Calculated properties

With GGA-PBEsol, we obtain for AlB2P2As in I-4m2 a volume of 15.0 Å3/atom.

With TPSS, we obtain for NbMo2S3Se3 in P3m1 (+2.25% biaxial strain in (0001), no Poisson relaxation) a theoretical bandgap of 0.00 eV.

Calculations on ScYN2 in P4/mmm with PET-OMat-S (machine-learned potential) yield a Hill-averaged shear modulus G_H of 130.3 GPa, an E_VRH of 311.3 GPa, an elastic modulus C11 of 344.6 GPa, an elastic modulus C12 of 76.65 GPa, an elastic modulus C13 of 86.96 GPa and an elastic modulus C33 of 340.5 GPa.

With GGA-PBE, we obtain for TiVCSn in Pmm2 (at a pressure of 10 GPa) a theoretical bandgap of 0.00 eV.

With LDA, we obtain for Hf2TiCN2 in Imm2 (on the lattice of Hf2ZrCN2) an average DOS within approximately ±0.2 eV of the Fermi level of 0.348 states/eV per atom.

Calculations on a sheet of TiSnSe4 (on the lattice of HfSnSe4) with LDA yield a workfunction of 6.10 eV.

With PET-MAD-S 1.6 (machine-learned potential), we obtain for rock-salt tantalum(IV) carbide (uniaxial strain ∥ [001]: +3%) (remark: without LO-TO splitting) a top zone-centre optical mode of 525 cm-1.

With TPSS, we obtain for BiCrO3 in P4mm (remark: not the ground state; doubtful) an average DOS within approximately ±0.2 eV of the Fermi level of 0.046 states/eV per atom and an electron spin polarization in an energy window around E_F of 79.22 %.

With PET-OMAD-S+D3(BJ) (machine-learned potential), we obtain for CaBe2As2 in P-3m1 (-1% uniaxial strain along [0001]) an energy difference ΔE with respect to the unstrained lattice of 0.772 meV atom⁻¹ and a uniaxial stress σ (positive in tension) of -1.443 GPa.

Calculations on Fe2PtNi in Cmmm with GGA-PBEsol yield an average DOS within approximately ±0.2 eV of the Fermi level of 0.626 states/eV per atom, an electron spin polarization in an energy window around E_F of -39.39 % and a largest on-site spin moment of 2.664 μB.

Calculations on PbFe2F8 in I422 with PBE+U yield a largest on-site spin moment of 4.410 μB.

With GGA-PBEsol, we obtain for Hf4ZrTa5Si6 in P3 an average DOS within approximately ±0.4 eV of the Fermi level of 0.675 states/eV per atom.